Computed values

Sc3MoC3 in Cmcm by r2SCAN -> shear modulus 78.2 GPa, Young modulus 196 GPa, Poisson coefficient 0.26, theoretical density 4.51 g/cm^3, bulk modulus B 127 GPa, universal elastic anisotropy index 0.70
RbPuF6 in R-3 by r2SCAN -> shortest Pu–F bond length 2.06 Å, shortest Rb–F bond length 2.95 Å